Computed values

Crystal & Case & Method & Remark & log10 of the net rate per site in s⁻¹ at 150 °C, ignoring competing reactions & log10 of the net rate per site in s⁻¹ at 250 °C, ignoring competing reactions & log10 of the net rate per site in s⁻¹ at 350 °C, ignoring competing reactions \\
\hline
methylated amorphous SiO2 (a model of SiOCH), with 2.8 Si-CH3 and 1.4 OH per nm² & reaction [C7H5O2]* + Ru(tmm)(CO)3 → [C7H5O2]Ru(tmm)(CO)2* + CO (Ru(tmm)(CO)3 = tricarbonyl(trimethylenemethane)ruthenium) at a full inhibitor layer of benzoic acid (bound by PhCOOH + OH* → C7H5O2* + H2O; 0.7 per nm²), 1.45 nm² cell, gas at 10 Pa & transition-state theory on ωB97M-V//r2SCAN+rVV10 & not checked against measurements; an unconfirmed saddle; one patch of a glass that a learned potential made; the slab may have a lower form; with estimated vibrations & -15.0 & -12.3 & -10.4 \\